DFT results

Compound  Case  Theory  Remark  Permeation activation energy EP (maximum along the most favorable pathway through the glass, measured from the free gas) [eV]  Bottleneck energy of the easiest diffusion path through the glass, relative to the most stable site [eV]
amorphous SiO2 of low density  one CH4 molecule, at one cell's bottleneck, in a ring of 9 Si and 9 O atoms, centred 2.6 Å from the nearest atom of the undisturbed glass, closest contact H to O 2.38 Å  rev-vdW-DF2 on r2SCAN+rVV10 geometries  not checked against measurements; the glass is a bond-switching model  0.26  0.54